We ran DFT (r2SCAN) on Au2Cu2In3Sn (Pmm2) and found that its density of states within about 0.2 eV of the Fermi level is 0.311 states/eV per atom.
We ran revTPSS on MgBNi<sub>3</sub> (Pm-3m, no. 221) (with the lattice vectors of MgCNi<sub>3</sub>) and found that its density of states within about 0.2 eV of the Fermi level is 0.724 states/eV per atom and its largest spin moment on one atom is 0.000 μB.
We ran DFT (r2SCAN) on NiPtGeSi (P2<sub>1</sub>/m, no. 11) and found that its density of states within about 0.2 eV of the Fermi level is 0.355 states/eV per atom.
We ran PET-OMat-S (machine-learned potential) on ordered Hf<sub>0.75</sub>Zr<sub>0.25</sub>N (C2/m, no. 12) and found that its bulk modulus is 249 GPa.